Computed values

formula, space group, system, method, result
Hf3Zr3VBi2, P-62m, -, PET-OMat-S (machine-learned potential), elastic tensor component C44 59.70 GPa; Poisson's ratio (Voigt–Reuss–Hill average) 0.304; polycrystalline P-wave velocity 3.821 km/s; transverse acoustic velocity vT in polycrystalline form 2.026 km/s; Debye temperature from elastic constants 238.2 K
TaRu3, Pm-3m, -, optB88-vdW, elastic tensor component C44 174.1 GPa; Poisson's ratio (Voigt–Reuss–Hill average) 0.303; polycrystalline P-wave velocity 5.835 km/s; transverse acoustic velocity vT in polycrystalline form 3.101 km/s; Debye temperature from elastic constants 419.3 K
LuAl2Ga6, P6/mmm, -, SevenNet-0 (machine-learned potential), elastic tensor component C44 8.35 GPa; Poisson's ratio (Voigt–Reuss–Hill average) 0.466
Cs3SF, Pm-3m, -, DFT (PBEsol), elastic tensor component C44 6.07 GPa; median energy of optical transitions 5.591 eV; Poisson's ratio (Voigt–Reuss–Hill average) 0.298; polycrystalline P-wave velocity 2.804 km/s; transverse acoustic velocity vT in polycrystalline form 1.505 km/s; Debye temperature from elastic constants 153.3 K
Ba2Pt2Pd2P3, I-4m2, -, PET-MAD-S 1.6 (machine-learned potential), elastic tensor component C44 42.16 GPa; Poisson's ratio (Voigt–Reuss–Hill average) 0.318; polycrystalline P-wave velocity 4.259 km/s; transverse acoustic velocity vT in polycrystalline form 2.199 km/s; Debye temperature from elastic constants 268.5 K
ZrRhAu, I4mm, -, MACE-MPA-0 (machine-learned potential), elastic tensor component C44 63.16 GPa; Poisson's ratio (Voigt–Reuss–Hill average) 0.332
CuGa2SbS2, I-4m2, -, PET-MAD-S 1.6 (machine-learned potential), elastic tensor component C44 44.96 GPa; Poisson's ratio (Voigt–Reuss–Hill average) 0.287; polycrystalline P-wave velocity 4.694 km/s; transverse acoustic velocity vT in polycrystalline form 2.567 km/s; Debye temperature from elastic constants 304.4 K
CoPd2Cu4, R3m, -, MACE-MPA-0 (machine-learned potential), elastic tensor component C44 50.85 GPa; Poisson's ratio (Voigt–Reuss–Hill average) 0.328; polycrystalline P-wave velocity 4.853 km/s; transverse acoustic velocity vT in polycrystalline form 2.457 km/s; Debye temperature from elastic constants 348.1 K
Sc5HfAu4, P4/mmm, -, PET-OMat-S (machine-learned potential), elastic tensor component C44 51.75 GPa; Poisson's ratio (Voigt–Reuss–Hill average) 0.342; polycrystalline P-wave velocity 3.784 km/s; transverse acoustic velocity vT in polycrystalline form 1.855 km/s; Debye temperature from elastic constants 227.1 K
ordered PbS0.25Te0.75, R3m, -, DFT (PBEsol), elastic tensor component C44 32.55 GPa; Poisson's ratio (Voigt–Reuss–Hill average) 0.273; polycrystalline P-wave velocity 2.833 km/s; transverse acoustic velocity vT in polycrystalline form 1.583 km/s; Debye temperature from elastic constants 164.6 K
SrCd2Bi2, P-3m1, -, MACE-MPA-0 (machine-learned potential), elastic tensor component C44 2.91 GPa; Poisson's ratio (Voigt–Reuss–Hill average) 0.390; polycrystalline P-wave velocity 2.336 km/s; transverse acoustic velocity vT in polycrystalline form 0.992 km/s; Debye temperature from elastic constants 103.9 K
VMo5N3, P3m1, -, PET-OMAD-S (machine-learned potential), elastic tensor component C44 128.1 GPa; Poisson's ratio (Voigt–Reuss–Hill average) 0.315; polycrystalline P-wave velocity 7.176 km/s; transverse acoustic velocity vT in polycrystalline form 3.731 km/s; Debye temperature from elastic constants 552.2 K
HfTiC, P4/nmm, -, PET-MAD-S 1.6 (machine-learned potential), elastic tensor component C44 129.6 GPa; Poisson's ratio (Voigt–Reuss–Hill average) 0.230; polycrystalline P-wave velocity 5.759 km/s; transverse acoustic velocity vT in polycrystalline form 3.409 km/s; Debye temperature from elastic constants 478.7 K
TiFe2In, P4/mmm, -, MACE-MPA-0 (machine-learned potential), elastic tensor component C44 99.69 GPa; Poisson's ratio (Voigt–Reuss–Hill average) 0.263; polycrystalline P-wave velocity 5.327 km/s; transverse acoustic velocity vT in polycrystalline form 3.022 km/s; Debye temperature from elastic constants 411.2 K
Zr4N3, R-3m, -, PET-MAD-S 1.6 (machine-learned potential), elastic tensor component C44 91.75 GPa; Poisson's ratio (Voigt–Reuss–Hill average) 0.246; polycrystalline P-wave velocity 6.609 km/s; transverse acoustic velocity vT in polycrystalline form 3.834 km/s; Debye temperature from elastic constants 523.4 K
Zn3Hg3Se5Te, P3m1, -, Stillinger-Weber (force field), elastic tensor component C44 18.27 GPa; Poisson's ratio (Voigt–Reuss–Hill average) 0.337; polycrystalline P-wave velocity 3.552 km/s; transverse acoustic velocity vT in polycrystalline form 1.761 km/s; Debye temperature from elastic constants 198.5 K
Cs5CoSeO2, P4/mmm, -, MACE-MPA-0 (machine-learned potential), elastic tensor component C44 5.89 GPa; Poisson's ratio (Voigt–Reuss–Hill average) 0.298; polycrystalline P-wave velocity 2.669 km/s; transverse acoustic velocity vT in polycrystalline form 1.431 km/s; Debye temperature from elastic constants 141.6 K
Nb7Mo, I4/mmm, -, GFN1-xTB (tight binding), elastic tensor component C44 47.67 GPa; Poisson's ratio (Voigt–Reuss–Hill average) 0.336
Sr2NiO3Br, P4/nmm, on the lattice of Sr2NiO3Cl, PET-OMat-S (machine-learned potential), elastic tensor component C44 44.42 GPa; Poisson's ratio (Voigt–Reuss–Hill average) 0.259; polycrystalline P-wave velocity 4.904 km/s; transverse acoustic velocity vT in polycrystalline form 2.798 km/s; Debye temperature from elastic constants 367.5 K
In2SeS, P-3m1, -, PET-OMAD-S+D3(BJ) (machine-learned potential), elastic tensor component C44 14.58 GPa; Poisson's ratio (Voigt–Reuss–Hill average) 0.289
Ir5Pd, P4/mmm, -, MACE-MPA-0 (machine-learned potential), elastic tensor component C44 185.1 GPa; Poisson's ratio (Voigt–Reuss–Hill average) 0.286; polycrystalline P-wave velocity 5.311 km/s; transverse acoustic velocity vT in polycrystalline form 2.909 km/s; Debye temperature from elastic constants 395.8 K
La2Au6Si, P-3m1, -, PET-MAD-S 1.6 (machine-learned potential), elastic tensor component C44 25.10 GPa; Poisson's ratio (Voigt–Reuss–Hill average) 0.405; polycrystalline P-wave velocity 3.058 km/s; transverse acoustic velocity vT in polycrystalline form 1.224 km/s; Debye temperature from elastic constants 149.4 K
Zn3N2, P63/mmc, -, DFT-LDA, elastic tensor component C44 65.41 GPa; Poisson's ratio (Voigt–Reuss–Hill average) 0.328; polycrystalline P-wave velocity 6.209 km/s; transverse acoustic velocity vT in polycrystalline form 3.145 km/s; Debye temperature from elastic constants 469.4 K
Be4CdTe5, P3m1, -, PET-MAD-S 1.6 (machine-learned potential), elastic tensor component C44 24.98 GPa; Poisson's ratio (Voigt–Reuss–Hill average) 0.252; polycrystalline P-wave velocity 4.125 km/s; transverse acoustic velocity vT in polycrystalline form 2.377 km/s; Debye temperature from elastic constants 268.9 K